| Formula | Space group | Theory | Volume [Å³ per atom] |
|---|---|---|---|
| Au1 Ga1 Zr1 | F-43m | r2SCAN | 20 |